- GaAl4BN6 (space group P3), O dopant on a N site (site 1 of 4), 1 out of 18: HSE (remark: doubtful: it includes the strain energy of another functional's geometry) ΔE_sub -0.10 eV
- Sc6Ge2PS3 (space group P-1), Se dopant on a S site (site 1 of 2), 1 out of 9: r²SCAN ΔE_sub 0.51 eV
- TiIr3 (space group P63/mmc), Mo substituting for Ti, 1 in 6: TM (remark: doubtful: it includes the strain energy of another functional's geometry) ΔE_sub 0.76 eV
- ordered Ta0.5Nb0.5W2 (space group P-3m1), Zr dopant on a Ta site, 1 out of 6: BEEF-vdW ΔE_sub 0.68 eV
- MgZnSn (space group Cmc21), Cd substituting for Zn, 1 in 8: GGA-PBEsol ΔE_sub 0.16 eV
- Ti6C5F (space group C2/m), N substituting for C (site 2 of 3), 1 in 20: BEEF-vdW (remark: doubtful: it includes the strain energy of another functional's geometry) ΔE_sub -1.61 eV
- PtNiAl3 (space group P3m1), Co dopant on a Pt site, 1 out of 6: r²SCAN ΔE_sub 1.71 eV
- CuBO2 (space group I-42d), Pb dopant on a B site, 1 out of 10: r2SCAN+rVV10 ΔE_sub 5.49 eV
- Ta2W2S7Te (space group P1), vanadium dopant on a Ta site (4-fold site), 1 out of 4: DFT-LDA (remark: doubtful: it includes the strain energy of another functional's geometry) ΔE_sub 0.35 eV
- La6SiGe2Se3 (space group P-1), Sn substituting for Ge, 1 in 6: r2SCAN+rVV10 ΔE_sub 0.49 eV
- Pd12In3Sn (space group P4/mmm), Cd dopant on an In site (site 1 of 2), 1 out of 6: r2SCAN+D3(BJ)-ATM ΔE_sub 0.83 eV
- TiRhAs (space group Pnma), Hf dopant on a Ti site, 1 out of 8: HSE (remark: doubtful: it includes the strain energy of another functional's geometry) ΔE_sub -0.28 eV
- MgTi2O4 (space group R3m), N substituting for O (site 4 of 4), 1 in 16: r2SCAN+D3(BJ) (remark: doubtful: it includes the strain energy of another functional's geometry) ΔE_sub 2.31 eV
- BaZnGa (space group P-6m2), Si dopant on a Ga site, 1 out of 8: r²SCAN ΔE_sub -0.27 eV
- Ag2HgGeS3Te (space group Cm), Bi substituting for Te, 1 in 4: r²SCAN ΔE_sub 0.93 eV
- Pt4Pd5In4 (space group P-1), Ga substituting for In, 1 in 8: GGA-PBEsol ΔE_sub -0.18 eV